DFT results

Task: estimate the r2SCAN on HSE06 geometries result for Ca on Al's site next to Ge on Al's site in wurtzite AlN (P63mc) (charge +1, spin 1/2, about C1 symmetry).
Answer: total spin-up minus spin-down population of the Al atoms -0.01 electrons, total spin-up minus spin-down population of the Ca atoms 0.05 electrons, total spin-up minus spin-down population of the Ge atoms 0.00 electrons and total spin-up minus spin-down population of the N atoms 0.96 electrons

Q: What does DD-PBE0 on HSE06 geometries give for a Ge–La defect pair (Ge_Al–La_Al) in corundum (Al₂O₃) (q = 0, S = 1/2, approximately C1 symmetry) (remark: this charge is never the stable one)?
A: The total spin-up minus spin-down population of the Al atoms is 0.01 electrons, the total spin-up minus spin-down population of the Ge atoms is 0.41 electrons, the total spin-up minus spin-down population of the La atoms is 0.00 electrons and the total spin-up minus spin-down population of the O atoms is 0.58 electrons.

Task: estimate the PBEsol on HSE06 geometries result for Al on Hf's site next to Sc on Hf's site in HfZrO4 (Pc) (polar orthorhombic phase, Hf and Zr in alternate (001) planes, charge -1, spin 1/2, about C1 symmetry) (remark: this charge is never the stable one).
Answer: total spin-up minus spin-down population of the Al atoms -0.01 electrons, total spin-up minus spin-down population of the Hf atoms 0.00 electrons, total spin-up minus spin-down population of the O atoms 1.02 electrons, total spin-up minus spin-down population of the Sc atoms 0.00 electrons and total spin-up minus spin-down population of the Zr atoms -0.01 electrons

Q: What does PBEsol on HSE06 geometries give for an Al–vacancy defect pair (Al_C–V_C) in C (Fd-3m, No. 227) (defect charge -1, electronic spin 1, close to trigonal D3d symmetry)?
A: The total spin-up minus spin-down population of the Al atoms is 0.07 electrons and the total spin-up minus spin-down population of the C atoms is 1.93 electrons.

Q: What does DD-PBE0 on HSE06 geometries give for Al on Si's site next to O on N's site in Si2N2O (Cmc21) (charge -1, spin 1/2, about C1 symmetry) (remark: this charge is never the stable one)?
A: The total spin-up minus spin-down population of the Al atoms is 0.00 electrons, the total spin-up minus spin-down population of the N atoms is 0.21 electrons, the total spin-up minus spin-down population of the O atoms is 0.14 electrons and the total spin-up minus spin-down population of the Si atoms is 0.65 electrons.

Q: What does DD-PBE0 on HSE06 geometries give for an Al–H defect pair (Al_Si–Hᵢ) in zircon-type HfSiO₄ (q = -1, S = 1/2, approximately C1 symmetry) (remark: this charge is never the stable one)?
A: The total spin-up minus spin-down population of the Al atoms is 0.00 electrons, the total spin-up minus spin-down population of the H atoms is 0.61 electrons, the total spin-up minus spin-down population of the Hf atoms is 0.01 electrons, the total spin-up minus spin-down population of the O atoms is 0.37 electrons and the total spin-up minus spin-down population of the Si atoms is 0.00 electrons.

Q: What does r2SCAN on HSE06 geometries give for an Al–Nb defect pair (Al_Sn–Nb_Sn) in rutile SnO₂ (+1 charge state, S = 1/2, symmetry close to Cs)?
A: The total spin-up minus spin-down population of the Al atoms is -0.01 electrons, the total spin-up minus spin-down population of the Nb atoms is 0.00 electrons, the total spin-up minus spin-down population of the O atoms is 1.03 electrons and the total spin-up minus spin-down population of the Sn atoms is -0.02 electrons.

Q: What does r2SCAN on HSE06 geometries give for an Al–Mg defect pair (Al_In–Mg_In) in bixbyite In₂O₃ (Ia-3, No. 206) (charge state 0, total spin 1/2, In sites with CN = 6 (avg. In–O 2.18 Å) and CN = 6 (avg. 2.19 Å), point group ≈ C1) (remark: a lower, rearranged state exists)?
A: The total spin-up minus spin-down population of the Al atoms is -0.01 electrons, the total spin-up minus spin-down population of the In atoms is -0.02 electrons, the total spin-up minus spin-down population of the Mg atoms is 0.00 electrons and the total spin-up minus spin-down population of the O atoms is 1.03 electrons.

Task: estimate the DD-PBE0 on HSE06 geometries result for an Al–C defect pair (Al_Si–C_Si) in zinc-blende SiC (polytype 3C, defect charge 0, total spin 1/2, point group close to Cs).
Answer: total spin-up minus spin-down population of the Al atoms 0.05 electrons, total spin-up minus spin-down population of the C atoms 0.90 electrons and total spin-up minus spin-down population of the Si atoms 0.05 electrons